- SmOs2 (space group P63/mmc): r²SCAN unscreened intraband plasma energy 4.01 eV, first (lowest) plasmon energy 15.22 eV, plasmonic figure of merit −ε′/ε″ at 633 nm 0.14, solar-weighted absorptance of an optically thick sample 37 %, daylight transmission at 10 nm thickness 15 %, energy width ΔE of the hyperbolic window 0.00 eV